Computed values

monoclinic Cr2SBr2 in C2/c, monoclinic / a learned potential, which relaxed it where DFT didn't / MLFF-relaxed volume: 22.51 Å³/atom / formation energy from geometry optimization with a machine learning interatomic potential alone: -0.806 eV per atom / MLIP E_hull (MLIP-relaxed structure): 89 meV/atom
rhombohedral Sr3Ge2O4Se3 in R3m, rhombohedral / r2SCAN+rVV10 / ρ_calc: 4.66 g cm⁻³ / decomposition energy ΔE_d (compound minus competing phases): 3 meV/atom / cohesion energy: 4.94 eV per atom; vs measured: density = 4.6 g/cm³ (trigonal, X-ray diffraction)